With HSE06, we obtain for a pair made of a Si dopant on a Hf site and a native O interstitial in monoclinic HfO₂ (space group P2₁/c) (charge +1, spin 1/2, about C1 symmetry, nucleus: Hf with 7 O at 2.05 to 2.21 Å, 2.98 Å from the atom with the most spin) (remark: the isotropic part lacks core polarization) a principal ¹⁷⁷Hf hyperfine value (smallest in size) of 5.51 MHz, a principal ¹⁷⁷Hf hyperfine value (middle in size) of 5.85 MHz and a principal ¹⁷⁷Hf hyperfine value (largest in size) of 10.8 MHz.